Computed values

formula; symmetry; case; theory; remark; ω_max(Γ) [cm⁻¹]
K2NbRuO6; Fm-3m; -; SevenNet-0 (machine-learned potential); without LO-TO splitting; 811
W3Ta; Pmm2; -; DFT-HSE06; without LO-TO splitting; 242
AgTi4; I4/mmm; -; DFT-HSE06; without LO-TO splitting; 272
B2Al4N5As; P3m1; -; DFT-HSE06; without LO-TO splitting; 1139
TiNbGaAl; Pmmm; -; PET-OMat-S (machine-learned potential); without LO-TO splitting; 318
L1₂-ordered Pt3Ag; -; -; rVV10; without LO-TO splitting; 188
YAg2; I4/mmm; -; PET-OMAD-S (machine-learned potential); without LO-TO splitting; 177
TaPt2; Cmcm; +1.5% uniaxial strain along [100], other dimensions held; DFT-HSE06; without LO-TO splitting; 177
GeBi4Te7; P-3m1; -2.4% uniaxial strain along [11-20]; r2SCAN+rVV10; without LO-TO splitting; 155
ordered Si0.75Ge0.25O2; Pmmm; -; DFT-HSE06; without LO-TO splitting; 955
Li2SiSe3; Imm2; on the lattice of Li2GeSe3; SG4; without LO-TO splitting; 472
CaAu2AgZn2; P-3m1; -; BEEF-vdW; without LO-TO splitting; 178